DFT results

[r2SCAN+rVV10] InGaSb2(11-20) surface in P3m1, t_film = 8.9 Å: calculated Eg^dir = 1.401 eV; vs experiment: bulk Ga0.5In0.5Sb (alloy, F-43m): band gap = 0.43 eV
[HSE06@PBE] alpha-cristobalite GeO2(0 0 1) surface, t_film = 5.5 Å: IP = 9.53 eV
[PET-OMAD-S (machine-learned potential)] Pb3SnSeTe3 in P4/mmm, Bi_Se defect, 1-in-4 replacement: substitutional energy = 1.34 eV
[r²SCAN] Sn3C2Ge in P63mc, Ga_Sn defect (next to 4 C), doped with 5.56% gallium: D(E) averaged from about 0.4 eV below to about 0.4 eV above EF = 0.131 states/eV per atom
[DFT-LDA] IrCuAl4(1 0 0) surface in I422, t_film = 12.1 Å (remark: doubtful: it includes the strain energy of another functional's geometry): E_surf = 1.72 J m-2
[GGA-PBEsol] PdNiBi2 in P-3m1: minimum optical phonon frequency ω_min at the Γ point (imaginary modes negative) = 97.39 1/cm
[DFT-LDA] FeNbSe4 in Cm, 2D sheet, 2-layer stack (remark: doubtful): work function = 5.00 eV
[PBE+D3(BJ)] matlockite-type BaFCl, neutral V_F defect, 24 atoms per supercell, pure elements as reference (remark: doubtful: it includes the strain energy of another functional's geometry): defect formation energy = 6.36 eV